Computed values

## bare TiN(100) slab, reaction [C2F3O2]* + MoO2Cl2 → Cl* + [C2F3O2]MoO2Cl* at a full inhibitor layer of CF3COOH (bound by CF3COOH → C2O2F3* + ½ H2; 5.6 per nm²), 1.78 nm² cell, gas at 10 Pa
transition-state theory on rev-vdW-DF2//r2SCAN+rVV10 results
remark: not checked against measurements; from a constrained structure, not a true saddle; with estimated vibrations
Arrhenius activation energy of the surface reaction starting from the adsorbed state at 400 °C: 3.71 eV
decadic logarithm of the rate coefficient in s⁻¹ for reaction out of the adsorbed state at 400 °C: -17.2
base-10 logarithm of the reactive sticking coefficient, 400 °C: -33.2

## dried a-SiO₂ with strained, exposed Si sites and 1.4 free OH/nm², reaction PH3 → PH2* + H* (with the H going to the surface's O, opening one of the surface's Si-O bonds), 1.45 nm² cell, gas at 10 Pa
transition-state theory on ωB97M-V//r2SCAN+rVV10 results
remark: r2SCAN+rVV10 missed its lab check on sticking probabilities; one patch of a glass that a learned potential made; the slab has a lower form
Arrhenius activation energy of the surface reaction starting from the adsorbed state at 250 °C: 1.09 eV
decadic logarithm of the rate coefficient in s⁻¹ for reaction out of the adsorbed state at 250 °C: 1.8
log10 kr (reverse reaction, kr in s⁻¹) at 250 °C: -3.5
log10 of the forward rate per site in s⁻¹ at 250 °C, ignoring the reverse reaction: -5.1